Simulation summary

Crystal & Symmetry & Case & Functional & Remark & Incompressibility [GPa] \\
\hline
ClLa$_2$NO & P3m1 & - & DFT (PBEsol) & - & 72 \\
C$_2$N$_2$Te$_3$ & Pnma & - & r²SCAN+D3(BJ) & - & 12 \\
S$_3$Sr & P$\bar{4}$2$_1$m & - & MACE-MPA-0 (machine-learned potential) & - & 31 \\
Al$_7$Mo$_6$ & R$\bar{3}$m & - & EAM (force field) & doubtful: it relaxed to a cell whose proportions differ from the given one's by over 8% & 166 \\
Ga$_2$O$_8$SbTa & Cmmm & - & MACE-MPA-0 (machine-learned potential) & - & 178 \\
As$_2$CsKSn$_2$ & P3m1 & - & r2SCAN meta-GGA & - & 28 \\
Co$_5$Ir$_4$Ni & P$\bar{6}$m2 & - & MACE-MPA-0 (machine-learned potential) & - & 264 \\
As$_5$Ga$_6$P & R3 & - & PET-MAD-S 1.6 (machine-learned potential) & - & 66 \\
Ba2CoAgN & P4/mmm & - & PET-OMat-S (machine-learned potential) & - & 56 \\
Cu$_9$ScY$_2$ & R$\bar{3}$m & - & SevenNet-0 (machine-learned potential) & - & 102 \\
Er2CF2 & P-3m1, #164 & - & SevenNet-0 (machine-learned potential) & doubtful: it relaxed to a cell whose proportions differ from the given one's by over 8% & 84 \\
Li$_2$SnTe$_3$ & Cm & chemically ordered, Cm & SevenNet-0 (machine-learned potential) & - & 18 \\
Al$_9$Cu$_4$Pt$_2$ & P$\bar{3}$m1 & - & SevenNet-0 (machine-learned potential) & - & 118 \\
Fr3HCl2 & P-3m1 & - & HSEsol & - & 12 \\
BiK$_2$O$_6$Ru & Fm$\bar{3}$m & - & DFT (PBEsol) & doubtful: two programs disagree under PBEsol & 107 \\
Ru$_2$VZn & Fm$\bar{3}$m & - & HSE06 hybrid DFT & - & 257 \\
Ba$_2$O$_6$PbTi & P4/mmm & - & MACE-MPA-0 (machine-learned potential) & - & 123 \\
KNaRbSb & P6$_3$mc & - & r2SCAN meta-GGA & - & 15 \\
Sr3CaO4 & Pm-3m & - & MACE-MPA-0 (machine-learned potential) & - & 88 \\
Co$_2$Ir$_3$ & Cmmm & - & PET-OMat-S (machine-learned potential) & - & 257 \\
CNb$_2$Sb MAX phase & - & - & r2SCAN meta-GGA & - & 178 \\
La8P2Te4SeS & C2/m, #12 & - & PET-OMat-S (machine-learned potential) & - & 60 \\
Ti5MoCo4 & P4/mmm & - & EAM (force field) & - & 134 \\
CdLa2MnO6 & R-3 & - & r2SCAN meta-GGA & - & 151 \\